DFT results

Within r2SCAN+U, SnMoF5 in C2/c is found to have a density of 4.83 g/cm3 and an energy above the convex hull of competing phases of 23 meV atom⁻¹. Within DFT (r2SCAN), CaCo4B in P6/mmm is found to have a magnetic moment of 0.00 μB/atom. RbLuCdF6 (rubidium lutetium cadmium fluoride) in P-3 was studied in hybrid DFT (HSE06), where its calculated bandgap equals 6.63 eV. Tl4Au5Te4 in P-1 was studied in DFT (PBEsol), where its calculated bandgap equals 0.00 eV. K2Li4Te3 in I4/mmm was studied in DFT (r2SCAN), where its enthalpy of formation equals -1.24 eV/atom. Within HSEsol, GaBS3 in Cc is found to have a calculated bandgap of 2.94 eV. double perovskite Ba2ScNbO6 (compare: mixture) was studied in DFT (PBEsol), where its V_0 (PBEsol) equals 13.72 Å³ per atom and its energy of formation ΔE_f (GGA-PBEsol) equals -3.226 eV/atom. Within a learned potential, which relaxed it where DFT didn't, PbMn2O4 (lead manganese oxide) in Ama2 is found to have a relaxed volume (MLIP only) of 12.27 Å³ per atom, a formation energy of the structure optimised solely with a machine-learnt potential of -1.727 eV/atom and a ΔE_hull from MLFF-only structural relaxation of 59 meV atom⁻¹.